Simulation summary

crystal & symmetry & theory & optical birefringence at a wavelength of 193 nm based on the HSE06 electronic structure & n(193 nm, HSE06) \\
\hline
PbTi2O6 & P-31m & HSE06 & 0.081 & 1.81 \\
CsLiCrO4 & F-43m & HSE06 & 0.000 & 2.14 \\